Formula, Space group, System, Method, Result, measured
Pd2Si, P4/nmm, "(100) surface, 5.6 Å film", DFT (PBEsol), work function φ 4.65 eV, Pd2Si (P-62m): work function 5.1 eV (approximate mid-value of reported values)
ScGaAlN3, P6_3mc, "P_{N} defect (next to 3 Al and 1 Sc), 1-in-18 replacement", CAM-B3LYP, theoretical widest DOS gap near the Fermi level E_F 6.347 eV; theoretical HOMO-LUMO gap 6.347 eV, -
SbAsTe3, C2/m, "2D sheet, 1L nanosheet", r2SCAN+D4, VBM depth below vacuum 4.77 eV, -
LiAlO2, I41/amd, -, hybrid DFT (HSE06), theoretical widest DOS gap near the Fermi level E_F 8.139 eV; theoretical HOMO-LUMO gap 8.139 eV, -